Calculated properties

| compound | space group | system | method | computed bandgap energy [eV] |
|---|---|---|---|---|
| LaLuCu₂O₂Se₂ | P4mm | uniaxially strained by -2.4% along [100] | DFT-HSE06 | 2.11 |